Compound; Symmetry; Method; Remark; Formation enthalpy [eV per atom]; expt.
HfPtSi; Pnma; r²SCAN+D3(BJ)-ATM; doubtful: it includes the strain energy of another functional's geometry; -1.19; -
Pb₂Bi₂Fe₂ZrTiO₁₂; C2, no. 5; BLYP; "not the ground state; doubtful: it includes the strain energy of another functional's geometry"; -1.84; -
Ba2ZrMnO6; P4/mmm; DFT (PBEsol); "not the ground state; doubtful: it includes the strain energy of another functional's geometry"; -2.83; -
ZrTiO4; P2/c; AM05; -; -3.28; ZrTiO4 (Pbcn): formation enthalpy = -2024.1 kJ/mol (298 K)
NaLiNb2Br12; Pc; r²SCAN+D3(BJ)-ATM+SOC; doubtful: it includes the strain energy of another functional's geometry; -1.40; -
Li₃SbS₃; R-3, no. 148; PET-OMat-S (machine-learned potential); -; -0.94; -
SiGe₃N₄O₂; P1, no. 1; DFT (PBEsol); -; -0.90; -
Zr₄Pd₂O; Fd-3m, no. 227; RPBE; doubtful: it includes the strain energy of another functional's geometry; -1.13; -
Li₂PdO₂; Immm, no. 71; DFT (PBE); -; -1.37; -
FeCo7; P-6m2; DFT (PBEsol); -; 0.02; -
In₂GaS₄; P3m1, no. 156; MACE-MPA-0 (machine-learned potential); doubtful: it includes the strain energy of another functional's geometry; -0.52; -
RuCoIrNiSi₈; Pmm2, no. 25; DFT (PBEsol); -; -0.49; -